Simulation summary

Compound & Symmetry & System & Method & Remark & DOS within ~0.4 eV of E$_{F}$ [states/eV per atom] \\
\hline
Ta$_{2}$TiSi$_{3}$C$_{6}$ & #156 & +1% biaxial strain in the (11-20) plane & HSE06 & doubtful: the average over energy may be far from the value at the Fermi level itself, and can even change the other way & 0.251 \\